Computed values

Within r2SCAN meta-GGA, Zn→Al substitution (Zn in place of Al) at the Σ3 (111)[1-10] symmetric tilt GB in CsCl-structure RuAl (one solute per 0.62 nm² of boundary area) (remark: not checked against measurements) is found to have a solute segregation energy to the energetically preferred site from a substitutional site in bulk RuAl (negative if bound) of -0.70 eV.
Within r2SCAN meta-GGA, Mn-for-Al substitution at the CSL interface of RuAl(110) and WC-type TaN(0001) (Ta-terminated) (Al replaced by a solute atom 3.2 Å from the interface, coverage one solute per 1.51 nm², 6 and 10 surface cells matched, relative rotation 24.7°, TaN strained 1.6% and -0.5%) (remark: not checked against measurements; an idealized interface, with no sites tried inside the TaN) is found to have an energy change on moving the solute from a substitutional site in bulk RuAl to the segregation site of -0.08 eV.